Simulation summary

At the r2SCAN level, the (001) surface plane of SnZn2Zr (P4/mmm) shows a surface energy per unit area of 1.2 J/m2.

According to r2SCAN+rVV10, the (001) surface plane of SnLa2Se (I41/amd) has a surface energy per unit area of 0.7 J/m2.

At the r2SCAN level, the (310) surface plane of GaCo2Fe8 (C2/m) shows a surface energy per unit area of 2.5 J/m2.

At the r2SCAN level, the (10-12) surface plane of Ir2LaO6 (P-31m) (remark: perhaps lowered by a distortion) shows a surface energy per unit area of 1.2 J/m2.

At the r2SCAN+rVV10 level, the (10-12) surface plane of Sc4GeN3 (P63/mmc) shows a surface energy per unit area of 2.0 J/m2.

At the r2SCAN level, the (310) surface plane of TiSb12O20 (I23) shows a surface energy per unit area of 0.3 J/m2.

At the r2SCAN level, the (001) surface of Mg2Cd3TeS4 (I-4m2) shows a surface energy per unit area of 0.5 J/m2.

According to r2SCAN, the (110) surface plane of Ga8Sb7P (F-43m) has a surface energy per unit area of 0.6 J/m2.

According to r2SCAN+rVV10, the (10-12) surface plane of Cd3Se2S (P3m1) has a surface energy per unit area of 0.6 J/m2.

According to r2SCAN, the (101) surface of Ta2V3C4 (C2/m) has a surface energy per unit area of 2.1 J/m2.

At the r2SCAN+rVV10 level, the (112) surface of LiAu4F5 (I4) (remark: perhaps lowered by a distortion) shows a surface energy per unit area of 0.3 J/m2.

According to r2SCAN, the (01-15) surface plane of Co8MnTi2Hf (R3m) has a surface energy per unit area of 2.6 J/m2.

According to r2SCAN, the (10-11) surface plane of Mn3Hf (P3m1) has a surface energy per unit area of 2.1 J/m2.

At the r2SCAN level, the (310) surface plane of Ag3La5 (I4/mcm) shows a surface energy per unit area of 0.8 J/m2.

At the r2SCAN level, the (20-1) surface plane of Ta3Li2N5 (C2/m) shows a surface energy per unit area of 1.3 J/m2.

At the r2SCAN level, the (130) surface of Ca2Cd3Sn6 (Cmcm) shows a surface energy per unit area of 0.6 J/m2.

According to r2SCAN, the (210) surface plane of Fe4ZrY (F-43m) has a surface energy per unit area of 2.0 J/m2.

At the r2SCAN+rVV10 level, the (021) surface plane of AgKSe2 (Pmmm) shows a surface energy per unit area of 0.3 J/m2.

According to r2SCAN, the (112) surface plane of Zn3Co (I4/mmm) has a surface energy per unit area of 1.4 J/m2.

According to r2SCAN, the (010) surface plane of In3ZnZr2 (Cmmm) has a surface energy per unit area of 1.2 J/m2.

At the r2SCAN level, the (211) surface plane of CaNaP (F-43m) shows a surface energy per unit area of 0.8 J/m2.

According to r2SCAN, the (13-41) surface plane of Ga2CuLi6 (R-3m) has a surface energy per unit area of 0.8 J/m2.

According to r2SCAN, the (001) surface plane of B11 AgTi has a surface energy per unit area of 1.0 J/m2.

According to r2SCAN, the (110) surface plane of Al5AgS8 (F-43m) has a surface energy per unit area of 0.6 J/m2.

At the r2SCAN level, the (011) surface of Ti3Ru (Immm) shows a surface energy per unit area of 2.3 J/m2.

According to r2SCAN, the (013) surface plane of BiY6Se4 (Cmcm) has a surface energy per unit area of 0.8 J/m2.

At the r2SCAN level, the (10-11) surface plane of Al3NiY10 (P63/mmc) shows a surface energy per unit area of 1.2 J/m2.

At the r2SCAN level, the (111) surface plane of Pd4Ca2Ge3 (Cmce) shows a surface energy per unit area of 1.0 J/m2.

According to r2SCAN+rVV10, the (331) surface plane of AlGa3Sb4 (P-43m) (remark: may be polar) has a surface energy per unit area of 0.8 J/m2.

According to r2SCAN+rVV10, the (201) surface plane of CaLi2I4 (C2/m) has a surface energy per unit area of 0.2 J/m2.

According to r2SCAN+rVV10, the (100) surface plane of ZnHg2TeS2 (Cmc21) has a surface energy per unit area of 0.3 J/m2.

According to r2SCAN, the (112) surface plane of Sn2Fe (I4/mcm) has a surface energy per unit area of 0.8 J/m2.